## α-cristobalite SiO₂(101) surface with 4.9 single silanol groups per nm², C atom (in CH4InO; bonded to 3 H and In) of the adsorbed product of the step O-InMe2* + H2O → O-InMe(OH)* + CH4 (earlier: InMe3 binds at O-H and loses Me as CH4), θ = 0.61 nm⁻²
HSE06 ΔSCF on r²SCAN+rVV10 geometries results
remark: not checked against measurements; the product may have lower forms
C 1s core-electron binding energy shift (ΔCEBE) from C attached to 3 H and one In in gaseous Me3In: 0.84 eV